crystal; symmetry; method; density of states within about 0.2 eV of the Fermi level [states/eV per atom]; mean Fermi velocity [10⁵ m/s]; Drude plasma energy (mean over directions) [eV]; Drude plasma energy (in the basal plane) [eV]; Drude plasma energy (along c) [eV]; resistivity times mean free path, ρλ (mean over directions) [10⁻¹⁶ Ω m²]
NiAs-type BiNi; No. 194; GGA-PBE; 0.659; 5.902; 6.329; 6.648; 5.636; 8.880